Calculated properties

compound; space group; case; theory; remark; result
K2NaRhF6; Fm-3m; (110) surface, 11.8 Å film; HSE06; -; "average distance from each atom to its closest neighbor 2.148 Å; height difference between the highest and lowest nuclei in the film 11.35 Å; shortest interatomic distance 1.937 Å"
CaRuRhC2; I-4m2; (1 0 0) surface, slab thickness = 11.1 Å; r2SCAN; -; "average distance from each atom to its closest neighbor 2.144 Å; height difference between the highest and lowest nuclei in the film 10.74 Å; shortest interatomic distance 1.848 Å"
AlBNP; P3m1; (11-20) surface, 6.3 Å film; HSE06; -; "average distance from each atom to its closest neighbor 1.689 Å; height difference between the highest and lowest nuclei in the film 5.275 Å; shortest interatomic distance 1.408 Å"
PtAg2Cu3; R3m; (11-20) surface, 6.8 Å film; r2SCAN; -; "average distance from each atom to its closest neighbor 2.528 Å; height difference between the highest and lowest nuclei in the film 5.744 Å; shortest interatomic distance 2.387 Å"
Pt2PdIn4; R-3m; (10-11) surface, slab thickness = 10.8 Å; r2SCAN; -; "average distance from each atom to its closest neighbor 2.702 Å; height difference between the highest and lowest nuclei in the film 8.983 Å; shortest interatomic distance 2.669 Å"
Nb4InTe4Se4; F-43m; (0 0 1) surface, slab thickness = 16.5 Å; r2SCAN; -; "average distance from each atom to its closest neighbor 2.616 Å; height difference between the highest and lowest nuclei in the film 14.64 Å; shortest interatomic distance 2.465 Å"
Cr2Pd2C; -; (10-11) thin film, ca. 7 Å thick, in the ordered crystal's own setting, outermost Cr sites occupied by Mn; PBEsol; doubtful; "average distance from each atom to its closest neighbor 2.196 Å; thickness excluding van der Waals radii 6.184 Å; distance from a substituted site to the nearest host atom in the film 1.930 Å"
ordered Mg0.5Cd0.5S0.75Te0.25; R3m; (11-20) surface, slab thickness = 8.4 Å; HSE06; -; "average distance from each atom to its closest neighbor 2.475 Å; height difference between the highest and lowest nuclei in the film 7.408 Å; shortest interatomic distance 2.377 Å"
Zr3Se4; C2/m; (1 1 0) surface, slab thickness = 10.4 Å; r2SCAN; -; "average distance from each atom to its closest neighbor 2.637 Å; height difference between the highest and lowest nuclei in the film 9.905 Å; shortest interatomic distance 2.562 Å"
Nb3CN2; Immm; (001) surface, 9.4 Å film; r2SCAN; -; "average distance from each atom to its closest neighbor 2.124 Å; height difference between the highest and lowest nuclei in the film 7.753 Å; shortest interatomic distance 2.049 Å"
VFePtPd; I-4m2; (1 0 0) surface, slab thickness = 5.6 Å; r2SCAN; doubtful; "average distance from each atom to its closest neighbor 2.572 Å; height difference between the highest and lowest nuclei in the film 3.908 Å; shortest interatomic distance 2.462 Å"
MnP-type IrSi; Pnma; (010) surface, 8.1 Å film; r2SCAN; -; "average distance from each atom to its closest neighbor 2.345 Å; height difference between the highest and lowest nuclei in the film 6.384 Å; shortest interatomic distance 2.306 Å"
IrB; P-6m2; (11-20) surface, slab thickness = 4.5 Å; r2SCAN; -; "average distance from each atom to its closest neighbor 2.085 Å; height difference between the highest and lowest nuclei in the film 2.972 Å; shortest interatomic distance 2.041 Å"
RuBiSb; P21/c; (010) surface, 13.6 Å film; r2SCAN; -; "average distance from each atom to its closest neighbor 2.637 Å; height difference between the highest and lowest nuclei in the film 12.39 Å; shortest interatomic distance 2.512 Å"
Sr5AgZn4; P4/mmm; (101) surface, 14.9 Å film; PBEsol; -; "average distance from each atom to its closest neighbor 3.135 Å; height difference between the highest and lowest nuclei in the film 13.94 Å; shortest interatomic distance 2.594 Å"
Ir2RhAl8; -; (001) thin film, ca. 11 Å thick, in the ordered crystal's own setting, outermost Al sites occupied by Pt; PBEsol; -; "average distance from each atom to its closest neighbor 2.459 Å; thickness excluding van der Waals radii 9.810 Å; distance from a substituted site to the nearest host atom in the film 2.494 Å"
Hf5C4N; Immm; (0 1 0) surface, slab thickness = 6.9 Å; r2SCAN; -; "average distance from each atom to its closest neighbor 2.250 Å; height difference between the highest and lowest nuclei in the film 4.654 Å; shortest interatomic distance 2.191 Å"
TaMo3C2N2; P-6m2; (11-20) surface, 7.2 Å film; r2SCAN; -; "average distance from each atom to its closest neighbor 2.072 Å; height difference between the highest and lowest nuclei in the film 5.751 Å; shortest interatomic distance 2.001 Å"
MnFe3PtPd; Pmm2; (1 1 0) surface, slab thickness = 6.4 Å; r2SCAN; -; "average distance from each atom to its closest neighbor 2.563 Å; height difference between the highest and lowest nuclei in the film 4.764 Å; shortest interatomic distance 2.506 Å"
NaPdO6I; P312; (11-20) surface, slab thickness = 5.1 Å; r2SCAN; -; "average distance from each atom to its closest neighbor 1.870 Å; height difference between the highest and lowest nuclei in the film 4.810 Å; shortest interatomic distance 1.771 Å"
Nb4B2SnAs; P-6m2; (11-20) surface, slab thickness = 6.6 Å; r2SCAN; -; "average distance from each atom to its closest neighbor 2.338 Å; height difference between the highest and lowest nuclei in the film 5.557 Å; shortest interatomic distance 2.188 Å"
TaCoNi2; I-4m2; (1 0 0) surface, slab thickness = 9.1 Å; r2SCAN; -; "average distance from each atom to its closest neighbor 2.490 Å; height difference between the highest and lowest nuclei in the film 7.185 Å; shortest interatomic distance 2.428 Å"
VTe5; Cmcm; free-standing 2D crystal, 1-layer; r²SCAN+D3(BJ); -; "average distance from each atom to its closest neighbor 2.773 Å; thickness excluding van der Waals radii 4.963 Å; lattice parameter a 3.901 Å; lattice parameter b 13.56 Å"
MnMoP2; P63/mmc; (11-20) surface, slab thickness = 6.4 Å; PBEsol; -; "average distance from each atom to its closest neighbor 2.214 Å; height difference between the highest and lowest nuclei in the film 5.125 Å; shortest interatomic distance 2.109 Å"